First-principles data

Q: What does PBEsol give for Pt₂SeTe₃ (Pm, #6) (remark: doubtful: it relaxed to a cell whose proportions differ from the given one's by over 8%)?
A: The density of states within about 0.2 eV of the Fermi energy is 0.397 states/eV per atom.

Task: estimate the LAK result for NiGe (nickel monogermanide) (F4̄3m, #216).
Answer: density of states within about 0.2 eV of the Fermi energy 0.504 states/eV per atom and mean magnitude of the group velocity on the Fermi surface 8.231 10⁵ m/s

Q: What does PBEsol give for Al₂Mn₆Pt (P6̄2m, #189) (under an applied pressure of 10 GPa) (remark: doubtful)?
A: The density of states within about 0.2 eV of the Fermi energy is 1.126 states/eV per atom.

Q: What does revPBE give for N₄Ti₃Zr (Pm3̄m, #221) (+2% uniaxial strain parallel to [001])?
A: The density of states within about 0.2 eV of the Fermi energy is 0.452 states/eV per atom, the strain energy per atom is 4.754 meV atom⁻¹ and the uniaxial normal stress (compression negative) is 7.811 GPa.

Task: estimate the PBEsol result for Au₃In₃N₂Sb₂ (P4mm, #99).
Answer: density of states within about 0.2 eV of the Fermi energy 0.414 states/eV per atom

Q: What does PBEsol give for B2 RuTi?
A: The density of states within about 0.2 eV of the Fermi energy is 0.269 states/eV per atom.

Task: estimate the WC result for Pt2IrIn (P4/mmm).
Answer: density of states within about 0.2 eV of the Fermi energy 0.718 states/eV per atom and mean magnitude of the group velocity on the Fermi surface 4.772 10⁵ m/s

Q: What does WC give for MoNbPt₆ (P6̄m2, #187)?
A: The density of states within about 0.2 eV of the Fermi energy is 0.581 states/eV per atom.

Task: estimate the rev-vdW-DF2 result for VReS4 (P-6m2).
Answer: density of states within about 0.2 eV of the Fermi energy 0.957 states/eV per atom

Q: What does PBEsol give for Pt2MnGa (Fm-3m)?
A: The density of states within about 0.2 eV of the Fermi energy is 0.518 states/eV per atom, the mean magnitude of the group velocity on the Fermi surface is 6.037 10⁵ m/s, the spin polarisation of the electronic states near the Fermi level is -18.33 % and the maximum local spin moment is 3.671 μ_B.

Task: estimate the PBEsol result for rock salt tin monophosphide (Fm3̄m, #225).
Answer: density of states within about 0.2 eV of the Fermi energy 0.316 states/eV per atom, mean magnitude of the group velocity on the Fermi surface 14.05 10⁵ m/s, Drude plasma energy ħω_p averaged over directions 8.919 eV and product of resistivity and electron mean free path, averaged over directions 8.853 10⁻¹⁶ Ω m²

Q: What does LDA give for 1T-TiSe2 (P-3m1) (+2% biaxial strain in the (0001) plane, other dimensions held) (remark: doubtful: the average over energy may be far from the value at the Fermi level itself, and can even change the other way)?
A: The density of states within about 0.2 eV of the Fermi energy is 0.343 states/eV per atom.

Q: What does rVV10 give for CN₂NbW₂ (Pm, #6)?
A: The density of states within about 0.2 eV of the Fermi energy is 0.363 states/eV per atom.

Q: What does PBEsol give for CoNi2Pd (P3m1) (on the lattice of CoNi2Cu)?
A: The density of states within about 0.2 eV of the Fermi energy is 1.275 states/eV per atom, the mean magnitude of the group velocity on the Fermi surface is 2.781 10⁵ m/s, the spin polarisation of the electronic states near the Fermi level is -72.57 %, the maximum local spin moment is 1.721 μ_B, the Drude plasma energy ħω_p averaged over directions is 6.556 eV and the Drude plasma frequency for light polarized in the basal plane is 6.949 eV.

Q: What does PBE give for Fe₂MnNi₂Pt₃ (Pmm2, #25) (remark: not the ground state)?
A: The density of states within about 0.2 eV of the Fermi energy is 0.898 states/eV per atom, the spin polarisation of the electronic states near the Fermi level is -46.52 % and the maximum local spin moment is 3.273 μ_B.

Task: estimate the PBE result for Cd₇Pd (Pmm2, #25).
Answer: density of states within about 0.2 eV of the Fermi energy 0.281 states/eV per atom

Task: estimate the LDA result for HgLi₄Rh₂Si (R3m, #160).
Answer: density of states within about 0.2 eV of the Fermi energy 0.383 states/eV per atom

Q: What does r²SCAN give for Ge₂SiSn (P3m1, #156)?
A: The density of states within about 0.2 eV of the Fermi energy is 0.050 states/eV per atom.

Q: What does r²SCAN give for Hf3Zr2N5 (R-3m) (+2% uniaxial strain along [1-100], other dimensions held)?
A: The density of states within about 0.2 eV of the Fermi energy is 0.323 states/eV per atom, the strain energy per atom is 6.413 meV atom⁻¹ and the uniaxial normal stress (compression negative) is 8.986 GPa.

Q: What does LDA give for TaMo2CN2 (P-6m2) (on the lattice of TaNb2CN2)?
A: The density of states within about 0.2 eV of the Fermi energy is 0.326 states/eV per atom.

Q: What does LDA give for VS₂ (vanadium(IV) sulfide) (Pnnm, #58)?
A: The density of states within about 0.2 eV of the Fermi energy is 0.748 states/eV per atom, the spin polarisation of the electronic states near the Fermi level is 25.54 % and the maximum local spin moment is 0.680 μ_B.

Task: estimate the r²SCAN result for GeTiW (P6̄2m, #189) (under an applied pressure of 12 GPa).
Answer: density of states within about 0.2 eV of the Fermi energy 0.757 states/eV per atom

Task: estimate the PBEsol result for HfRuSi (F4̄3m, #216).
Answer: density of states within about 0.2 eV of the Fermi energy 1.267 states/eV per atom and mean magnitude of the group velocity on the Fermi surface 3.065 10⁵ m/s

Task: estimate the r²SCAN result for AlGaMn₂Pb₂ (P4mm, #99) (at the lattice parameters of Mn₂GaAlSn₂).
Answer: density of states within about 0.2 eV of the Fermi energy 0.516 states/eV per atom, spin polarisation of the electronic states near the Fermi level -32.61 % and maximum local spin moment 3.463 μ_B

Q: What does PBE give for N₂VW (R3̄m, #166) (at the lattice parameters of TiWN₂)?
A: The density of states within about 0.2 eV of the Fermi energy is 0.920 states/eV per atom, the mean magnitude of the group velocity on the Fermi surface is 3.618 10⁵ m/s, the spin polarisation of the electronic states near the Fermi level is 41.67 % and the maximum local spin moment is 1.212 μ_B.

Q: What does PBEsol give for ZrAl3-type MnPd₃?
A: The density of states within about 0.2 eV of the Fermi energy is 0.889 states/eV per atom, the spin polarisation of the electronic states near the Fermi level is -0.82 % and the maximum local spin moment is 3.982 μ_B.
Measurements on MnPd3 (I4/mmm) find an ordered moment of 4.1 μB (long-period Cu3Au-type superlattice, powder, for Mn, neutron diffraction).

Task: estimate the r²SCAN result for Ca₃Ga (Fm3̄m, #225).
Answer: density of states within about 0.2 eV of the Fermi energy 0.679 states/eV per atom and mean magnitude of the group velocity on the Fermi surface 3.974 10⁵ m/s

Q: What does PBE give for Al (Fm-3m)?
A: The density of states within about 0.2 eV of the Fermi energy is 0.388 states/eV per atom and the mean magnitude of the group velocity on the Fermi surface is 14.99 10⁵ m/s.

Task: estimate the PBEsol result for C₂Nb₂Sr (P2/m, #10) ((010) in-plane biaxial strain of -1%).
Answer: density of states within about 0.2 eV of the Fermi energy 0.516 states/eV per atom, strain energy per atom 2.881 meV atom⁻¹ and average in-plane normal stress (+ tensile, − compressive) -2.797 GPa

Q: What does PBEsol give for Ti3NiSi4 (Pm)?
A: The density of states within about 0.2 eV of the Fermi energy is 0.486 states/eV per atom.

Task: estimate the r²SCAN result for C₂N₃Nb₃Zr₂ (R3m, #160) (under an applied pressure of 3 GPa).
Answer: density of states within about 0.2 eV of the Fermi energy 0.324 states/eV per atom

Q: What does PBEsol give for Mg4ReN4 (P-43m) (-3% biaxial strain in the (001) plane)?
A: The density of states within about 0.2 eV of the Fermi energy is 0.569 states/eV per atom, the spin polarisation of the electronic states near the Fermi level is 34.65 %, the maximum local spin moment is 1.006 μ_B, the strain energy per atom is 19.67 meV atom⁻¹ and the average in-plane normal stress (+ tensile, − compressive) is -8.531 GPa.